First-principles data

harmonic transition-state theory on rev-vdW-DF2 gives the step in which adsorbed CH3OH and adsorbed F react to give adsorbed CH3O and adsorbed HF on Mo(110) (remark: this method missed its lab check on barriers) a log10 of the reverse rate coefficient in s⁻¹ per surface site at 300 °C, for unit coverages of the reacting species of 9.6.
harmonic transition-state theory on rev-vdW-DF2 gives the reaction Ru(acac)3* + H* → Ru(acac)2* + Hacac* on Ru(0001) (Hacac: acetylacetone (enol), acac: acetylacetonate) (remark: this method missed its lab check on barriers; only an estimate, as no saddle converged) a log10 of the reverse rate coefficient in s⁻¹ per surface site at 300 °C, for unit coverages of the reacting species of -4.4.